| Crystal | Symmetry | Case | Theory | Remark | Electron trapping cross-section at 300 K, direct multiphonon mechanism, trap charge +1 before capture [cm²] |
|---|---|---|---|---|---|
| monoclinic HfO2 | P21/c | W on Hf's site, net spin 1 μB at charge +1 and 2 μB at charge 0 | r2SCAN + one-dimensional multiphonon theory with HSE06 coupling | other routes probably dominate; such values missed their lab check badly, and real capture can be far faster | 9.5e-17 |